{"formula": "Al4SrO7", "sg": "C2/c", "case": "substitutional rubidium on the strontium site (RbSr), substituted fraction x = 1/4", "xc": "LDA", "remark": "doubtful: it includes the strain energy of another functional's geometry", "energy of substitution [eV]": 5.59}
{"formula": "AlIn2As3", "sg": "Pm", "case": "substitutional iron on the aluminum site (FeAl) (site 1 of 2), substituted fraction x = 1/4", "xc": "PBEsol", "energy of substitution [eV]": 2.23}